Crystal, Symmetry, Case, Method, Computed largest gap near EF [eV], Computed electronic gap between occupied and empty levels [eV]
F6K2Pd, P-3m1, "Ni_Pd defect, 1-in-6 replacement", r²SCAN+rVV10, 1.961, 1.961